{"formula": "CuNiO2", "sg": "C2/m, no. 12", "case": "(001) biaxial strain, ε = -0.5%", "xc": "r2SCAN", "remark": "doubtful", "length of lattice vector a [Å]": 5.395, "unit-cell parameter b [Å]": 2.806, "c-axis lattice parameter [Å]": 5.580, "ρ_calc [g/cm^3]": 6.757, "average nearest-neighbor distance [Å]": 1.982, "minimum distance from Cu to its nearest neighbors [Å]": 1.963}
{"formula": "ordered Sn0.6Si0.3Ge0.1", "sg": "R3m, no. 160", "case": "uniaxial strain ε = -1% along [11-20]", "xc": "r2SCAN", "length of lattice vector a [Å]": 4.349, "c-axis lattice parameter [Å]": 53.34, "ρ_calc [g/cm^3]": 4.990, "average nearest-neighbor distance [Å]": 2.587, "minimum distance from Sn to its nearest neighbors [Å]": 2.592, "maximum first-shell Sn–neighbour separation r_max [Å]": 2.844}
{"formula": "MgPt2In", "sg": "I4/mmm", "case": "+1.5% biaxial strain in the (001) plane", "xc": "r2SCAN", "mean density of states in a window of roughly ±0.2 eV centred on EF [states/eV per atom]": 0.346, "mean carrier speed at the Fermi energy [10⁵ m/s]": 7.863, "strain energy [meV per atom]": 4.565, "⟨σ∥⟩ (tension positive) [GPa]": 2.513}
{"formula": "spinel Mg2SiO4", "case": "-3.6% biaxial strain parallel to (001), zero out-of-plane strain", "xc": "r2SCAN", "lowest q = 0 optical phonon frequency ν_opt (minus sign if imaginary) [cm^-1]": 218.7, "mean high-frequency relative permittivity": 2.875, "mean long-wavelength refractive index": 1.696, "refractive index difference ne − no": 0.014, "measured": "unstrained Mg2SiO4 (forsterite, Pnma): size of the birefringence 0.035 (at 589 nm); unstrained Mg2SiO4 (olivine): refractive index 1.651 (at 589 nm, mean index)"}